First-principles data

KYSe<sub>2</sub> (space group P6<sub>3</sub>/mmc, no. 194) by r2SCAN meta-GGA -> calculated bandgap energy 2.38 eV
BaMgB2O5 (space group No. 5) by r2SCAN meta-GGA -> net magnetization 0.00 μB/atom
TlMnBr3 (space group Pnma) by r²SCAN+U -> V/N 29.5 Å3/atom
RbBaHfTaO<sub>6</sub> (space group P4/nmm, no. 129) by r2SCAN meta-GGA -> V/N 13.9 Å3/atom